Relaxed structures from a DFT study of perovskite SrHfO3 with 1 W for Hf and 1 Sr vacancy in 8 formula units; lowest arrangement found, stress-free

They can include metastable forms, forms that only their symmetry keeps from distorting, and reference structures, such as a clean host or a free molecule. Many lattices were held, and may come from another functional. Learned potentials proposed many of the starting structures, and made any amorphous part.

A crystal, started in the perovskite structure (7 Hf, 24 O, 7 Sr and 1 W atoms), relaxed in PBEsol with the lattice free:
39
Lattice="8.1279 -0.0109 0.0171 -0.0109 8.0978 0.014 0.0171 0.014 8.0815" pbc="T T T"
O 2.345 2.238 0.032
O 1.778 5.697 0.024
O 6.362 6.24 0.032
O 5.912 1.73 0.123
O 1.913 0.014 1.695
O 4.075 6.296 1.713
O 8.023 2.131 1.772
O 5.927 3.927 1.773
Hf 1.967 2.047 2.042
W 6.094 1.993 2.042
Hf 2.022 6.032 2.054
Hf 6.088 6.026 2.056
O 4.192 1.847 2.23
O 2.411 4.023 2.249
O 8.109 6.083 2.24
O 6.266 0.094 2.281
O 6.228 2.23 3.929
O 1.923 1.63 4.04
O 5.654 5.916 4.044
Sr 4.104 3.947 4.08
O 2.281 6.419 4.055
Sr 0.119 7.915 4.077
Sr 4.112 8.056 4.107
O 6.355 0.012 5.763
O 4.119 1.767 5.868
O 2.439 4.034 5.886
O 8.131 5.962 5.923
Hf 6.147 2.026 6.044
Hf 2.02 2.04 6.057
Hf 2.028 6.033 6.058
Hf 6.095 6.056 6.054
O 5.864 4.026 6.372
O 4.072 6.342 6.393
O 1.862 8.092 6.406
O 0.014 2.174 6.459
Sr 8.011 4.127 8.036
Sr 3.921 0.069 8.064
Sr 3.95 4.178 8.072
Sr 0.007 8.066 8.069

A crystal, started in the perovskite structure (7 Hf, 24 O, 7 Sr and 1 W atoms), relaxed in r2SCAN+rVV10 with the lattice free:
39
Lattice="8.1328 -0.0014 0.0147 -0.0014 8.1036 0.0142 0.0147 0.0142 8.0881" pbc="T T T"
O 2.321 2.24 0.032
O 1.796 5.73 0.023
O 6.359 6.251 0.032
O 5.918 1.757 0.124
O 1.923 0.016 1.713
O 4.087 6.283 1.731
O 8.026 2.128 1.778
O 5.941 3.933 1.783
Hf 1.971 2.049 2.046
W 6.1 2.005 2.042
Hf 2.028 6.04 2.057
Hf 6.104 6.034 2.057
O 4.197 1.864 2.222
O 2.393 4.028 2.241
O 8.122 6.092 2.232
O 6.259 0.104 2.265
O 6.233 2.225 3.928
O 1.929 1.646 4.042
O 5.687 5.941 4.046
Sr 4.099 3.979 4.084
O 2.294 6.408 4.057
Sr 0.114 7.938 4.081
Sr 4.117 8.069 4.109
O 6.343 0.02 5.791
O 4.12 1.788 5.881
O 2.421 4.04 5.9
O 0.009 5.98 5.916
Hf 6.15 2.039 6.046
Hf 2.022 2.044 6.059
Hf 2.034 6.042 6.06
Hf 6.109 6.064 6.058
O 0.012 2.165 6.445
O 5.875 4.037 6.367
O 4.081 6.333 6.38
O 1.878 8.101 6.393
Sr 8.046 4.13 8.044
Sr 3.941 0.059 8.069
Sr 3.965 4.17 8.079
Sr 0.017 8.07 8.074

A crystal, started in the perovskite structure (7 Hf, 24 O, 7 Sr and 1 W atoms), relaxed in LDA with the lattice free:
39
Lattice="8.0628 -0.0133 0.0165 -0.0132 8.0264 0.0144 0.0165 0.0144 8.0128" pbc="T T T"
O 2.35 2.22 0.032
O 1.758 5.631 0.024
O 6.311 6.192 0.03
O 5.861 1.69 0.118
O 1.878 0.014 1.669
O 7.96 2.125 1.741
O 5.861 3.892 1.743
O 4.037 6.268 1.689
Hf 1.951 2.03 2.023
W 6.045 1.973 2.022
Hf 2.006 5.978 2.037
Hf 6.032 5.974 2.04
O 4.154 1.81 2.217
O 2.423 3.988 2.234
O 8.041 6.012 2.223
O 6.234 0.086 2.281
O 6.179 2.224 3.899
O 1.908 1.603 4.006
Sr 4.083 3.886 4.048
O 5.58 5.849 4.01
O 2.259 6.378 4.021
Sr 0.124 7.838 4.037
Sr 4.083 7.982 4.07
O 6.318 0.009 5.688
O 4.086 1.736 5.814
O 2.442 3.998 5.832
O 8.062 5.898 5.87
Hf 2.001 2.023 6.008
Hf 6.099 2.005 5.994
Hf 2.01 5.979 6.006
Hf 6.039 6.002 5.999
O 5.805 3.989 6.331
O 4.035 6.303 6.349
O 0.014 2.163 6.431
O 1.832 8.021 6.365
Sr 3.879 0.082 7.994
Sr 7.929 4.103 7.974
Sr 3.914 4.154 8.004
Sr 8.059 7.99 8.019
